Q: What does r2SCAN meta-GGA give for Co3 Mn4 (I4/mmm)?
A: The square root of the Fermi-surface average of v_F² is 2.09 10⁵ m/s, the plasma frequency for light polarized along a is 2.29 eV, the b-axis plasma frequency is 2.29 eV and the c-axis plasma frequency is 1.27 eV.